DFT results

GGA-PBEsol predicts that Ni4SnSb (P4mm) (+3% shear strain between [001] and [110]) has a mean density of states in a window of roughly ±0.2 eV centred on EF of 0.680 states/eV per atom, an energy relative to the unstrained structure of 1.867 meV atom⁻¹ and a shear stress of 1.393 GPa.
GGA-PBEsol gives tetragonal CoPtAg2Al4 (P4mm) a mean density of states in a window of roughly ±0.2 eV centred on EF of 0.319 states/eV per atom, a spin polarization around the Fermi energy of -1.68 % and a largest single-site spin moment (m_max) of 0.611 Bohr magnetons.
rVV10 predicts that trigonal V2ReS4Se2 (P3m1) has a mean density of states in a window of roughly ±0.2 eV centred on EF of 0.705 states/eV per atom, a spin polarization around the Fermi energy of -34.97 % and a largest single-site spin moment (m_max) of 0.755 Bohr magnetons.
OFR2 predicts that tetragonal Pd5PbAs (P4/mmm) (-2.4% biaxial strain in the (001) plane) (remark: doubtful) has a mean density of states in a window of roughly ±0.2 eV centred on EF of 0.342 states/eV per atom.
rev-vdW-DF2 predicts that trigonal Sc2S (P-3m1) has a mean density of states in a window of roughly ±0.2 eV centred on EF of 0.929 states/eV per atom.
r²SCAN predicts that monoclinic Mn2Fe5Pd3 (P2/m) has a mean density of states in a window of roughly ±0.2 eV centred on EF of 0.570 states/eV per atom, a spin polarization around the Fermi energy of -44.37 % and a largest single-site spin moment (m_max) of 3.363 Bohr magnetons.
r²SCAN gives KAu2PO4 (I-42m) (on the lattice of KAg2PO4) a mean density of states in a window of roughly ±0.2 eV centred on EF of 0.053 states/eV per atom.
GGA-PBEsol predicts that rhombohedral P4Te3 (R-3m) (remark: doubtful: it relaxed to a cell whose proportions differ from the given one's by over 8%) has a mean density of states in a window of roughly ±0.2 eV centred on EF of 0.192 states/eV per atom, an arithmetic mean of the Voigt and Reuss shear moduli of 41.19 GPa, a polycrystalline Young's modulus (Hill) of 102.3 GPa, an elastic stiffness c11 of 124.2 GPa, an elastic stiffness c12 of 49.93 GPa and an elastic stiffness c13 of 42.63 GPa.